First-principles data

Compound, Symmetry, System, Functional, Remark, Result
ordered SrCuSi₁.₇₅Ge₀.₂₅, Cm, -, PET-MAD-S 1.6 (machine-learned potential), -, Voigt–Reuss–Hill shear modulus 50.20 GPa; Young's modulus E in the Hill approximation 121.4 GPa; largest normal-mode wavenumber at the simulation cell's Brillouin-zone center 397.8 cm⁻¹; Voigt-Reuss-Hill Poisson ratio ν_VRH 0.209; polycrystalline longitudinal elastic wave velocity vl 5.389 km/s; polycrystalline transverse sound velocity 3.268 km/s
Y₆AuAg₅, P2/m, -, hybrid DFT (HSE06), -, theoretical Eg 0.00 eV
CaCoNi₂Ga₄(11-20), R-3m, film 4.0 angstroms in thickness, hybrid DFT (HSE06), -, theoretical Eg 0.00 eV
K2NiF4-type Ca2SiO4, I4/mmm, "(100) surface, 3.6 Å film", HSEsol, -, theoretical Eg 4.22 eV
ScHfPt₄In₂, P-6m2, "neutral vacant Sc site, supercell size: 32 atoms", DFT (PBEsol), -, D(E) averaged from about 0.4 eV below to about 0.4 eV above EF 0.515 states/eV per atom
IrPt₇Ni₂, Cm, -, DFT (PBEsol), -, cell volume per atom 14.1 Å3/atom
kesterite-type Cu₂ZnSnS₄, -, "substitutional Na on the Cu site (site 2 of 2), 1 out of 8", DFT (r2SCAN), -, energy of substitution -1.12 eV
ordered Ge₂.₅Si₁.₅C, Imm2, -, DFT-LDA, -, cell volume per atom 16.3 Å3/atom
Fr₂Se₃(110), Cmc2₁, film 13.0 angstroms in thickness, hybrid DFT (HSE06), -, surface energy 0.10 J/m²
BiAlO₃(001), Pcca, film 19.6 angstroms in thickness, WC, -, ionization potential (IP) 5.45 eV
Y₂ZrAs₃(110), I4/mmm, film 11.2 angstroms in thickness, hybrid DFT (HSE06), -, D(E) averaged from about 0.2 eV below to about 0.2 eV above EF 0.242 states/eV per atom
HfPt3Se5Te3, P3m1, "neutral Se vacancy (site 2 of 5), 36-atom cell, from the pure elements", PET-OMat-S (machine-learned potential), doubtful: it includes the strain energy of another functional's geometry, E_f 1.58 eV
B4PAsSb2, Pmm2, "N substituting for As, 1 in 8", hybrid DFT (HSE06), -, theoretical largest eigenvalue gap in the neighborhood of the Fermi level 0.842 eV; theoretical HOMO-LUMO gap 0.842 eV
Cu₃AgCd₂Ge₂Se₄Te₄, P1, -, PET-MAD-S 1.6+D3(BJ) (machine-learned potential), -, ΔHf -0.28 eV atom⁻¹
GdCu, -, "(110)-oriented film, approximately 12 Å thick, with Mg on the outermost Cu sites", DFT (r2SCAN), -, D(E) averaged from about 0.2 eV below to about 0.2 eV above EF 0.995 states/eV per atom; DOS spin polarization near EF 23.93 %; maximum site-projected spin moment 7.475 μB
MgTb, Pm-3m, "Mn substituting for Mg, 12.5% Mn", DFT (PBEsol), -, lattice parameter a 3.713 angstrom; ⟨d⟩ from the doped site to its 8 NNs 3.105 angstrom; change in average atomic volume -3.984 %
SnS₂, I4₁/amd, "substitutional Pd on the Sn site, 1 out of 8", optB88-vdW, doubtful: it includes the strain energy of another functional's geometry, energy of substitution 0.51 eV
FrRb₂Ag₃Sb₂, R-3m, "neutral Rb-on-Ag antisite, supercell size: 32 atoms, reference: pure elements", r2SCAN+rVV10, -, E_f 0.86 eV
Ba₂Nb₂O₇(110), C2/m, film 12.4 angstroms in thickness, HISS+SOC, -, theoretical Eg 6.28 eV
Co3Pt2NiSi3, P3m1, -, DFT (PBEsol), without LO-TO splitting, maximum zone-center phonon frequency (no LO-TO splitting) 446 cm⁻¹
Y2ScAlO6, R-3, -, N12, doubtful: it includes the strain energy of another functional's geometry, ΔHf -3.35 eV atom⁻¹
La₅Si₂Sb, Fmmm, "substitutional Ge on the Si site, 1 out of 8", DFT (r2SCAN), doubtful: it includes the strain energy of another functional's geometry, energy of substitution -0.35 eV
Ru₃Rh₂CoAl₆, Immm, "neutral Co-on-Ru antisite (site 2 of 2), supercell size: 24 atoms", r2SCAN+rVV10, -, D(E) averaged from about 0.4 eV below to about 0.4 eV above EF 0.309 states/eV per atom
Cs₂PoI₆(111), Fm-3m, film 6.8 angstroms in thickness, DFT-LDA, -, electron affinity 4.33 eV